Calculated properties

Q: What does r²SCAN give for substitutional Cl on the S site (Cl_S) (site 4 of 8) in Cd3Zn5S8 in P3m1, trigonal (x_Cl = 4.17%)?
A: The lattice parameter a is 3.940 Å, the cell length c is 26.20 Å, the mean dopant-site bond length (CN = 4) is 2.651 Å and the relative change in volume per atom is 1.619 %.

Task: estimate the GGA-PBEsol result for PtCuSn2 in P-6m2, hexagonal.
Answer: lattice parameter a 4.084 Å and cell length c 10.57 Å

Task: estimate the GGA-PBEsol result for Ti2CN in C2/m, monoclinic.
Answer: lattice parameter a 9.959 Å, lattice parameter b 3.004 Å, cell length c 5.204 Å, D_calc 5.276 g/cc, mean NN distance 2.116 Å and conventional-cell β 100.1 degrees

Task: estimate the GGA-PBEsol result for AlVSe4 in I-4, tetragonal (+1.2% biaxial strain in the (001) plane).
Answer: lattice parameter a 5.519 Å and cell length c 10.05 Å